First-principles data

1. ordered Ge0.5Si0.5ZrO4 [Cmm2]: TASK (remark: doubtful) me* 2.07 m0
2. ordered AlSe0.75S0.25 [P-6m2]: PBE+D3(BJ) me* 0.68 m0
3. manganese(II) iodide (MnI2) [C2/m], -1.6% [010] uniaxial strain: rev-vdW-DF2 (remark: doubtful) me* 1.54 m0
4. Sb4Se3S3 [Pmn21], -0.8% biaxial strain in the (010) plane: LDA me* 0.43 m0
5. SrPbZr2O6 [P4/mmm]: SCAN (remark: doubtful) me* 0.84 m0
6. zincblende Si0.5Ge0.5, +2% [111] uniaxial strain: LDA (remark: doubtful: the k-points may have missed a band edge, or a crossing of bands) me* 0.27 m0
7. Ag2GeS3 [Cc]: optB88-vdW (remark: doubtful: the gap is so narrow that the bands may be inverted) me* 0.09 m0
8. ordered GaP0.25As0.5Sb0.25 [I-42m]: PBEsol me* 0.04 m0
9. Rh2O3(II)-type indium oxide, +1.5% biaxial strain parallel to (001), zero out-of-plane strain: SCAN me* 0.15 m0 [experiment: unstrained In2O3 (Ia-3): electron mass = 0.3 m_e (density-of-states)]
10. ZnTlGaO4 [R3m], at 4.5 GPa: PBEsol me* 0.14 m0
11. ordered Mg0.5Zn0.5Se [Fd-3m]: AM05 me* 0.22 m0
12. ordered Ge0.5Si0.5O2 [P2/c], -1% equibiaxial strain in (001): r2SCAN me* 0.33 m0
13. high-temperature tetragonal niobium oxyphosphate, sheared by +4.5% between the [001] and [100] axes: PBEsol me* 1.53 m0
14. Sr2CaHf3O9 [P4/mmm]: r2SCAN me* 0.50 m0
15. ordered Ge0.5Si0.5OS [C2]: PBEsol (remark: doubtful) me* 0.93 m0
16. ordered GeS0.5Se0.5, two-dimensional structure: PBEsol (remark: doubtful) me* 0.30 m0
17. LaFeO3 [P3m1], on the lattice of LaScO3: PBEsol (remark: doubtful) me* 2.62 m0
18. ordered GeHf0.5Ti0.5O3 [Fm-3m]: TPSS me* 0.27 m0
19. MoSSe [P-6m2], +2.4% biaxial strain in the (0001) plane: LDA (remark: doubtful: the gap is so narrow that the bands may be inverted) me* 0.57 m0
20. YSc2InN4 [P2/m], +3.6% equibiaxial strain in (001): r2SCAN me* 0.35 m0
21. CuScCl4 [P2/m]: optB88-vdW (remark: doubtful) me* 1.79 m0
22. Rb2CsScF6 [I4/m], +2.4% biaxial strain parallel to (110), zero out-of-plane strain: r2SCAN me* 0.53 m0
23. Hf4S7Se [P3m1], -2.25% biaxial strain in the (0001) plane, other dimensions held: LDA me* 0.38 m0
24. Rb2AgSbBr6 [Fm-3m]: LAK me* 0.29 m0